DFT results

rhombohedral AlZnAsS (#160) (+2% (10-10) biaxial strain) was studied in r2SCAN+D3(BJ), where its calculated energy gap equals 1.55 eV.
rhombohedral TaNaO3 (#161) was studied in PET-OMat-S (machine-learned potential), where its lattice thermal conductivity (κxx + κyy + κzz)/3 at 300 K equals 3.453 W m-1 K-1, its phonon thermal conductivity κph in the plane normal to c at 300 K equals 3.259 W m-1 K-1, its κph ∥ c at 300 K equals 3.840 W m-1 K-1 and its Tr(κL)/3 at 300 K with zero isotopic mass variance equals 3.455 W m-1 K-1.